Formula & System & Functional & Remark & ε(+5/+4) − E$_{VBM}$, a-InGaZnO$_4$ [eV] \\
\hline
C on O's site with added H near the interface of amorphous SiO2 on amorphous InGaZnO4 & 1.7 Å into the amorphous InGaZnO4 from interface 1 & DFT-r2SCAN & one site in one model; one charge is only metastable; the passivant doesn't stay bonded at the defect; includes a wider rearrangement of the stack; an unsure charge correction; the same calculation in HSE06 missed its lab check & 3.28 \\